First-principles data

At the LAK with a full core hole on r²SCAN geometries level, the mean spectrum of 8 random O atoms in low-density amorphous InGaZnO4 (4.75 g/cm³) (quenched, defect-free, sample ID 1, 1 eV broadening applied, energy calibrant: measured ZnO peak) (remark: not checked against measurements; a learned potential made the glass) shows a σ_abs at the only O K-edge peak of 0.89 Mb.